Simulation summary

CrCo2 [Cmcm], +1% biaxial strain in the (001) plane; r²SCAN+rVV10; density of electronic states g(E) within roughly 0.2 eV on either side of the Fermi level: 1.060 states/eV per atom; strain energy: 3.837 meV per atom; mean in-plane stress σ_∥ (positive = tensile): 5.822 GPa
CaPdGaGe [R3m]; revTPSS; density of electronic states g(E) within roughly 0.2 eV on either side of the Fermi level: 0.427 states/eV per atom; avg. Fermi velocity v_F: 6.126 10⁵ m/s
Nb5W4Co [P4/mmm], -3% biaxial strain in the (100) plane; PBEsol (remark: not the ground state; doubtful); density of electronic states g(E) within roughly 0.2 eV on either side of the Fermi level: 0.757 states/eV per atom; strain energy: 36.19 meV per atom; mean in-plane stress σ_∥ (positive = tensile): -12.23 GPa
Ge2IrNi [No. 11]; TM; density of electronic states g(E) within roughly 0.2 eV on either side of the Fermi level: 0.352 states/eV per atom
Au4RhSc5 [No. 123]; LDA; density of electronic states g(E) within roughly 0.2 eV on either side of the Fermi level: 0.748 states/eV per atom
Ir3CuAl3 [R3m], -1.2% biaxial strain in the (10-10) plane; vdW-DF-C09; density of electronic states g(E) within roughly 0.2 eV on either side of the Fermi level: 0.617 states/eV per atom
BaCdZn2 [No. 160]; HSE06; density of electronic states g(E) within roughly 0.2 eV on either side of the Fermi level: 0.587 states/eV per atom; avg. Fermi velocity v_F: 4.963 10⁵ m/s
MgSn [No. 221]; HSE06; density of electronic states g(E) within roughly 0.2 eV on either side of the Fermi level: 0.400 states/eV per atom
Tl2PBi [I-42d], +4.5% shear strain between [001] and [110]; rMS-RPBEl; density of electronic states g(E) within roughly 0.2 eV on either side of the Fermi level: 0.124 states/eV per atom
PdTi [No. 129]; WC; density of electronic states g(E) within roughly 0.2 eV on either side of the Fermi level: 1.017 states/eV per atom; avg. Fermi velocity v_F: 2.419 10⁵ m/s
AsBaY [No. 139]; HSE06; density of electronic states g(E) within roughly 0.2 eV on either side of the Fermi level: 0.787 states/eV per atom
NbF4 [I4/mmm], +2% biaxial strain in the (001) plane; r²SCAN+D3(BJ) (remark: doubtful: the average over energy may be far from the value at the Fermi level itself, and can even change the other way); density of electronic states g(E) within roughly 0.2 eV on either side of the Fermi level: 0.357 states/eV per atom
GeMg2Rh4Zr [No. 123]; r2SCAN; density of electronic states g(E) within roughly 0.2 eV on either side of the Fermi level: 0.255 states/eV per atom
BaCoRhSiSn [No. 44]; LDA; density of electronic states g(E) within roughly 0.2 eV on either side of the Fermi level: 0.389 states/eV per atom
L12 Pt3Sn [Pm-3m], +2% uniaxial strain along [111]; revTPSS; density of electronic states g(E) within roughly 0.2 eV on either side of the Fermi level: 0.308 states/eV per atom; avg. Fermi velocity v_F: 3.071 10⁵ m/s; strain energy: 4.390 meV per atom; uniaxial tensile stress (negative in compression): 4.453 GPa
AlMo2Ti3 [No. 123]; PBEsol; density of electronic states g(E) within roughly 0.2 eV on either side of the Fermi level: 1.013 states/eV per atom
AsTe [No. 225], +1% strain applied along the [001] axis; OFR2; density of electronic states g(E) within roughly 0.2 eV on either side of the Fermi level: 0.504 states/eV per atom; avg. Fermi velocity v_F: 15.13 10⁵ m/s; strain energy: 0.962 meV per atom; uniaxial tensile stress (negative in compression): 1.374 GPa
CLu6N2 [No. 12]; LAK; density of electronic states g(E) within roughly 0.2 eV on either side of the Fermi level: 0.479 states/eV per atom
corundum-type V2O3 [R-3c], at 6 GPa; PBEsol; density of electronic states g(E) within roughly 0.2 eV on either side of the Fermi level: 0.319 states/eV per atom; electron spin polarization in an energy window around E_F: 14.68 %; maximum local spin moment: 1.001 μB [experimental value: V2O3 (R-3c) at ambient pressure: ordered moment 1.2 μB (for V)]
Co3MoSi4 [No. 146], biaxially strained by -1% in the (0001) plane; r2SCAN; density of electronic states g(E) within roughly 0.2 eV on either side of the Fermi level: 0.682 states/eV per atom; strain energy: 2.574 meV per atom; mean in-plane stress σ_∥ (positive = tensile): -3.614 GPa
Au5Zn3 [No. 123]; HSE03+SOC; density of electronic states g(E) within roughly 0.2 eV on either side of the Fermi level: 0.194 states/eV per atom
Pb2SnTe4Zn [No. 123], at 2 gigapascals; PBEsol; density of electronic states g(E) within roughly 0.2 eV on either side of the Fermi level: 0.224 states/eV per atom
anti-rutile dititanium nitride, biaxially strained by +2.4% in the (100) plane; SG4; density of electronic states g(E) within roughly 0.2 eV on either side of the Fermi level: 0.503 states/eV per atom; strain energy: 15.34 meV per atom; mean in-plane stress σ_∥ (positive = tensile): 8.522 GPa
InMnTi2 [No. 123], at 8 gigapascals; HSE06; density of electronic states g(E) within roughly 0.2 eV on either side of the Fermi level: 0.223 states/eV per atom; avg. Fermi velocity v_F: 4.076 10⁵ m/s